reaction WCl5(g) + 5/4 N2H4(g) → W(s) + 5/4 N2(g) + 5 HCl(g) by RPBE//rev-vdW-DF2 (remark: this method missed its lab check, putting depositions too far uphill) => electronic reaction energy 0.03 eV, reaction free energy with each gas at 1 bar (200 °C) -3.06 eV, reaction free energy with each gas at 1 bar (300 °C) -3.58 eV, reaction free energy with each gas at 1 bar (400 °C) -4.10 eV
the reaction Co(iPr-amd)2(g) + Si2H6(g) → CoSi2(s) + 2 CH3CH(CH3)NCCH2(g) + 2 CH3CN(g) + C2H4(g) + 6 H2(g), iPr-amd: N,N'-diisopropylacetamidinate by rev-vdW-DF2 (remark: this method missed its lab check, putting depositions too far uphill) => electronic reaction energy 4.31 eV, reaction free energy with each gas at 1 bar (200 °C) -3.03 eV, reaction free energy with each gas at 1 bar (300 °C) -4.32 eV, reaction free energy with each gas at 1 bar (400 °C) -5.61 eV
reaction HfCl4(g) + 5/2 SiHCl3(g) + 3/2 H2(g) → HfSi(s) + 3/2 SiCl4(g) + 11/2 HCl(g) by optB88-vdW//rev-vdW-DF2 (remark: this method missed its lab check, putting depositions too far uphill) => electronic reaction energy 5.55 eV, reaction free energy with each gas at 1 bar (200 °C) 4.44 eV, reaction free energy with each gas at 1 bar (300 °C) 4.21 eV, reaction free energy with each gas at 1 bar (400 °C) 3.99 eV
reaction Cu(hfac)(vtms)(g) + 2 Al(C2H5)3(g) → CuAl2(s) + vtms(g) + 3/5 CHCCHCCF2(g) + 6 C2H4(g) + 2 CO(g) + 1/2 H2(g) + 24/5 HF(g), hfac: hexafluoroacetylacetonate, vtms: vinyltrimethylsilane, SiC5H12 by rev-vdW-DF2 (remark: this method missed its lab check, putting depositions too far uphill) => electronic reaction energy 7.26 eV, reaction free energy with each gas at 1 bar (200 °C) -1.98 eV, reaction free energy with each gas at 1 bar (300 °C) -3.73 eV, reaction free energy with each gas at 1 bar (400 °C) -5.46 eV